First-principles data

According to r²SCAN+rVV10, AgHgCl4 (P21/c) has a volume of 25.0 Å3/atom.